Simulation summary

formula  symmetry  case  functional  remark  result
MnP-type NiSi  Pnma, No. 62  N interstitial, in the lowest-energy configuration along its migration path  DFT-PBEsol  a rival form or path lies close; not checked against measurements  relaxation volume 8.1 Å³
an isolated pair of neutral Ar and Bi atoms  -  lowest electronic state found, head-on collision, by centre-of-mass energy  scalar-relativistic CCSD(T)  not checked against measurements  distance of closest approach (at 300 eV) 0.893 Å; distance of closest approach (at 1000 eV) 0.639 Å; distance of closest approach (at 3000 eV) 0.4448 Å
polar orthorhombic HfO2  Pca21, No. 29  La incorporated on the Hf sublattice, charge-state-specific ground-state geometry  DD-r²SCAN  not checked against measurements  lowest principal value of the elastic dipole (positive if it expands the crystal) (charge -1, Fermi level at the valence band top) 17.0 eV; middle principal value of the elastic dipole (positive if it expands the crystal) (charge -1, Fermi level at the valence band top) 20.3 eV; highest principal value of the elastic dipole (positive if it expands the crystal) (charge -1, Fermi level at the valence band top) 26.8 eV
[CeF(H2O)7]3+ in water  -  SAPR-8, S = 0  ωB97M-V/SMD//B3LYP-D4 with no outer waters  -  HOMO energy -12.682 eV; LUMO energy (may be a diffuse state) -3.069 eV; continuum solvation energy -1959.4 kJ/mol; dipole moment (about the center of mass) 14.67 D
wurtzite GaN  P63mc, No. 186  Na incorporated on the Ga sublattice, charge 0, spin 1, about Cs symmetry, nucleus: Ga with 4 N at 1.89 to 1.98 Å, 4.8 Å from the atom with the most spin, mean of 3 alike  hybrid DFT (HSE06)  the isotropic part lacks core polarization  principal ⁶⁹Ga hyperfine value (smallest in size) -5.20 MHz; principal ⁶⁹Ga hyperfine value (middle in size) -6.04 MHz; principal ⁶⁹Ga hyperfine value (largest in size) -6.36 MHz
gaseous TaCl4(OAc)  -  name: (acetato)tetrachlorotantalum  ωB97M-V//ωB97X-D3(BJ)  -  change in the cation's energy on relaxing from the neutral's geometry -1.10 eV; change in the anion's energy on relaxing from the neutral's geometry -0.29 eV
gaseous ZrHF3  -  name: trifluorohydridozirconium  binary-encounter-Bethe (BEB) theory on Hartree-Fock orbitals with an ωB97M-V threshold  not checked against measurements; Hartree-Fock's electronic state may differ from DFT's  peak total electron-impact ionization cross section 6.57 Å²; electron energy at the peak of the ionization cross section 109 eV
amorphous InGaZnO4 (cooled at 270 K/ps)  -  O atom (bonded to 1 In and 2 Ga; 3.28 Å from the defect) at interstitial H (charge +1; as a hydroxyl; nearest metals Ga at 2.4 Å, Ga at 2.6 Å, In at 2.7 Å, In at 2.8 Å and Ga at 2.9 Å)  LAK on r²SCAN geometries  such values missed their lab check; a learned potential made the glass  quadrupole coupling C_Q of ¹⁷O 5.24 MHz
VOBr + O channel of gas-phase VO2Br dissociation  -  -  B2GP-PLYP-D3(BJ)//ωB97X-D3(BJ)  not checked against measurements  bond dissociation energy at 0 K 6.14 eV
amorphous oxide of In and Zn in the atomic ratio 5:1  -  O atom (bonded to 3 In and 1 Zn; 3.56 Å from the defect) at interstitial H (charge +1; as a hydroxyl; nearest metals Zn at 2.2 Å, In at 2.5 Å, In at 2.5 Å, Zn at 2.7 Å and In at 2.8 Å)  DFT (r2SCAN)  not checked against measurements; a learned potential made the glass; without the cell's charged background, about 0.2 eV higher per unit of positive charge; with the core hole its sign may differ  initial-state O 1s binding-energy shift (relative to its element's mean in the defect-free film) -0.05 eV; initial-state O 1s binding-energy shift (relative to the same atom without the defect) 0.10 eV
zinc blende GaN co-doped with 16.7% Mg and 16.7% Si on the cation sites  -  stress-free, Ga32Mg8Si8N48 SQS supercell, one configuration  DFT (r2SCAN)  not checked against measurements  energy relative to the wurtzite phase -1.1 meV per formula unit
SiCl4* on mixed Ru/Si-terminated RuSi(110) (CsCl structure)  -  -  rev-vdW-DF2  -  zero-point energy change on adsorption 0.01 eV; net Bader charge on the adsorbate -0.03 e; work function change on adsorption (one adsorbate per 0.97 nm²) -0.48 eV; highest harmonic wavenumber of the adsorbate 596 cm-1
atomic Ne (one atom) on free-standing graphene with a single-ring hexavacancy lined by 6 N atoms in place of its rim carbons  -  -  r²SCAN+rVV10  -  zero-point correction to the energy relative to the free gas (at the transition state for passing through) 0.018 eV
MoP  P-6m2  free-standing 1.13 nm thick (11-20) film, 7 atomic layers  PBEsol on rescaled r²SCAN geometries  functionals differ widely on its moments  largest atomic magnetic moment 0.00 μB
Pt5CdP  P4/mmm  r2SCAN structure  r²SCAN + Boltzmann transport with a constant mean free path  this method missed its lab check; a component's sign depends on the scattering that is assumed  ordinary weak-field Hall coefficient at 295 K (negative if electron-like) (field along a) 5.34 ×10⁻¹⁰ m³/C; ordinary weak-field Hall coefficient at 295 K (negative if electron-like) (field along c) 2.07 ×10⁻¹⁰ m³/C; ordinary weak-field Hall coefficient at 295 K (negative if electron-like) (averaged over directions) 4.25 ×10⁻¹⁰ m³/C
gaseous Ga(CH2SiMe3)Cl2⁻  -  doublet, anion of: dichloro(trimethylsilylmethyl)gallium  ωB97X-D3(BJ)  -  Hirshfeld charge on the Ga atom 0.14 e; Hirshfeld charge on the trimethylsilylmethyl ligand -0.39 e; least positive Hirshfeld charge on one Cl atom -0.38 e; most positive Hirshfeld charge on one Cl atom -0.36 e; Hirshfeld spin population on the Ga atom 0.69; Hirshfeld spin population on the trimethylsilylmethyl ligand 0.14
Si0.5Ge0.5(100), with OH on each dimer's Si and H on its Ge, on alternate sides of the row, after replacing 3.3 OH per nm² by Cl  -  reaction OH(surface) + 1/2 Cl2(g) → Cl(surface) + 1/2 O2(g) + 1/2 H2(g), 1.23 nm² surface cell  RPBE//r²SCAN+rVV10  r2SCAN+rVV10 missed its lab check on metals; one random arrangement of the alloy  mean reaction energy (from zero up to this coverage) 1.22 eV
the gas-phase reaction BBr3 + NH3 → BBr2(NH2) + HBr  -  -  PBE0-D3(BJ)  -  magnitude of the transition state's imaginary frequency 616 cm-1; N-H distance in the transition state (breaking bond) 1.189 Å; B-Br distance in the transition state (breaking bond) 2.910 Å; Br-H distance in the transition state (forming bond) 1.795 Å; B-N distance in the transition state (forming bond) 1.502 Å
Cu2O(100) surface bearing 5.6 bridging OH groups per nm², representing the native oxide of copper  -  reaction O-H* + MoOF4 → O-MoOF3* + HF, 1.43 nm² supercell  r²SCAN+rVV10  -  length of the new Mo-O bond in the product 1.92 Å
2H-MoS2  P63/mmc, No. 194  Ir incorporated on the Mo sublattice  r²SCAN+rVV10 with HSE06 band edges  -  highest stable charge 1 e; lowest stable charge -1 e
gas-phase electron–SiH2(OH)2 collision process yielding the SiH(OH)2⁺ fragment ion, a neutral H atom and 2 free electrons  -  -  CCSD(T)//ωB97X-D3(BJ)  not checked against measurements  thermochemical threshold energy at 0 K 10.87 eV
gaseous TaCl3(OH)  -  name: trichloro(hydroxo)tantalum  binary-encounter-Bethe (BEB) theory on Hartree-Fock orbitals with an ωB97M-V threshold  not checked against measurements; Hartree-Fock's electronic state may differ from DFT's  total electron-impact ionization cross section at 50 eV 13.8 Å²; total electron-impact ionization cross section at 70 eV 14.7 Å²; total electron-impact ionization cross section at 100 eV 14.3 Å²; total electron-impact ionization cross section at 200 eV 11.4 Å²; total electron-impact ionization cross section at 500 eV 6.69 Å²; total electron-impact ionization cross section at 1000 eV 4.06 Å²
I on Te's site in free-standing monolayer 2H-MoTe2  -  -  hybrid DFT (HSE06)  -  highest stable charge 1 e; lowest stable charge -1 e
the gas-phase reaction cyclo[C(CH2CH3)(SiCl3)CHCHCHCH] → cyclo[C(CHCH3)CHCHCHCH] + SiHCl3  -  -  r²SCAN-D4//PBE0-D3(BJ)  not checked against measurements  reaction enthalpy at 298 K 111.9 kJ/mol
Heusler ScCu2In  -  structure optimized with r2SCAN  r²SCAN with spin–orbit coupling  -  ballistic conductance per area (across the (001) plane) 0.530 ×10¹⁵ S/m²; ballistic conductance per area (across the (110) plane) 0.541 ×10¹⁵ S/m²; ballistic conductance per area (across the (111) plane) 0.578 ×10¹⁵ S/m²
reaction Ru(EtCp)(dmpd)* → Ru(dmpd)* + (EtCp)* on Ru(0001) precovered with 7.5 O per nm²  -  1.59 nm² cell, dmpd: 2,4-dimethylpentadienyl  rev-vdW-DF2  DFT didn't follow the whole path  Ru-C distance in the transition state (breaking bond) 2.08 Å; magnitude of the transition state's imaginary frequency (rigid slab) 46 cm-1; net Bader charge on the adsorbate in the transition state 0.52 e; zero-point correction to the forward barrier -0.07 eV
amorphous oxide of In and Zn in the atomic ratio 2:1  -  Zn atom (bonded to 4 O at 1.91 to 2.08 Å), undefected host, quenched structure no. 2  r²SCAN with semicore states  such values missed their lab check; a learned potential made the glass; the sign means little, as η is near 1  quadrupole coupling C_Q of ⁶⁷Zn -16.8 MHz
a C dangling bond (backed by three Si) near the interface of Al2O3 on 4H-SiC(0001)  -  0.9 Å into the 4H-SiC from interface 2, the C face, (000-1), of 4H-SiC against Al2O3, total charge +1, reaction: among the atoms of C-H + H in a bond of the channel, a step that breaks C-Si, C-H and Al-H and forms C-H and C-Al  hybrid DFT (HSE06)  one path at one site in one model; the products have a lower arrangement; this method missed its lab check  energy of the final state relative to the neutral dangling bond alone, H2 in the gas and a hole at the valence edge of 4H-SiC -1.59 eV
TaN  P-62m, No. 189  V_Ta–O complex, lowest in energy of the symmetry-distinct Ta sites, O coordination: 3 Ta + 6 N  DFT (r2SCAN)  rough, from a coarse k-mesh  relaxation volume 2.5 Å³
amorphous InGaZnO_x (In/Ga/Zn molar ratio 5/1/3)  -  O atom (neighbours Zn at 2.08 Å (which has 4 O), In at 2.14 Å (5 O), In at 2.15 Å (5 O), In at 2.28 Å (6 O); 2.69 Å from the defect) at an O vacancy (charge 0; the missing O was bonded to 2 In and 2 Zn; nearest metals In at 1.4 Å, Zn at 1.8 Å, Zn at 2.6 Å, In at 2.6 Å and Zn at 3.1 Å)  LAK ΔSCF on r²SCAN geometries  not checked against measurements; a learned potential made the glass  core-level O 1s binding-energy shift (relative to its element's mean in the defect-free film) -0.28 eV
gas-phase abstraction Ru(Me-amd)2(CO)2 + H → Ru(CH3NC(CH2)NCH3)(Me-amd)(CO)2 + H2  -  Me-amd: N,N'-dimethylacetamidinate  ωB97X-D3(BJ)  -  C-H distance (reacting bond in the first reactant) 1.10 Å; C-H Mayer bond order (reacting bond in the first reactant) 0.95; Hirshfeld charge on the Ru in the first reactant 0.42 e; Hirshfeld charge on the C at the reaction site in the first reactant -0.10 e
P replacing Si at the Σ3 (112)[1-10] symmetrical tilt grain boundary in C1 CoSi2  -  solute on the Si site 1.4 Å away from the interface plane, boundary area of 1.04 nm² per solute atom  DFT (r2SCAN)  not checked against measurements  segregation energy from a substitutional site in bulk CoSi2 (negative if bound) 0.01 eV